Within r²SCAN, a Cr₃GaN(110) slab [P4̄m2] (a half-occupied layer of Cr termination above CrGaN) is found to have a surface energy of 1.88 J m⁻². a Mg₅Rh₄Au(101) slab [P4/mmm] (a half-occupied layer of MgAu termination above MgRh) was studied in r²SCAN, where its surface energy equals 1.76 J m⁻². Germanium-site cobalt in Ge₂TeSe [Pm] (site 1b at 0.46 0.5 0.47, in the growth that favours it most) was studied in r²SCAN+rVV10 with HSE06 band edges (remark: further charges may be stable), where its midgap formation energy equals 0.75 eV. A native oxygen interstitial in Ba₂SrTeO₆ [R3̄] was studied in HSE06, where its (+1/0) CTL above the VBM equals 0.66 eV, its donor ionization energy (+1/0) equals 4.62 eV, its (0/-2) CTL above the VBM equals 3.40 eV and its (0/-2) CTL below the CBM equals 1.88 eV.